DFT results

According to PBEsol, tetragonal Hf-Rh-Pd-Zn compound HfRhPdZn [I-4m2] (on the lattice of HfRhNiZn) has a ρ(300 K) of 8.9 micro-ohm cm. According to PBEsol, hexagonal SrPdP (strontium palladium phosphide) [P6<sub>3</sub>/mmc] has a ρ(300 K) of 29.5 micro-ohm cm.